{"compound": "Si-site Al at the commensurate tetragonal WSi₂(110)/TiN(111) heterointerface, N-terminated on the TiN side", "system": "substituting on the most open Si site, one solute atom per 0.71 nm², matched at 4:9 surface cells, rotated by 0.2°, TiN strained by 1.2% and 0.4%", "method": "r2SCAN", "remark": "not checked against measurements; an idealized interface, with no sites tried inside the TiN", "solute binding energy relative to a substitutional site in bulk WSi₂, negative if bound [eV]": -0.05}
{"compound": "W-site Al at the symmetric tilt grain boundary with (114) boundary plane and [11̄0] tilt axis in C11b WSi₂", "system": "substituting for W 2.5 Å from the boundary plane, one solute atom per 0.82 nm²", "method": "r2SCAN", "remark": "not checked against measurements", "solute binding energy relative to a substitutional site in bulk WSi₂, negative if bound [eV]": -1.08}